Calculated properties

compound & case & method & Bader charge of Al (average) [e] & Bader charge of Si (average) [e] & Bader charge of Be (average) [e] & Bader charge of N (average) [e] \\
\hline
zinc blende AlN with Be on 4.17% of the cation sites and Si on 4.17% of the cation sites & stress-free, one quasi-random Al44Be2Si2N48 cell & r2SCAN+rVV10 & 2.49 & 3.15 & 1.73 & -2.49 \\